DFT-r2SCAN predicts that Ni<sub>7</sub>Pt<sub>3</sub>Fe<sub>4</sub> [#123] has a density of states within about 0.4 eV of the Fermi energy of 0.861 states/eV per atom, a spin polarization near E<sub>F</sub> of -58.65 % and a largest local magnetic moment (spin contribution) of 2.976 μ_B. DFT (LDA) gives Cr4AgZnS8 [F-43m] a density of states within about 0.4 eV of the Fermi energy of 0.390 states/eV per atom, a spin polarization near E<sub>F</sub> of 84.54 % and a largest local magnetic moment (spin contribution) of 2.533 μ_B.